Compound & Space group & Theory & Result \\
\hline
TlGa$_2$F$_9$ & P321 & DFT (r2SCAN) & volume 12.7 Å³/atom \\
CaZn$_2$BiSb & P3m1 & r²SCAN+rVV10 & elastic constant (C11) 92.9 GPa; elastic constant (C12) 33.6 GPa; elastic constant (C13) 26.3 GPa; elastic constant (C33) 80.3 GPa; elastic constant (C44) 3.9 GPa; elastic constant (C14) -0.8 GPa \\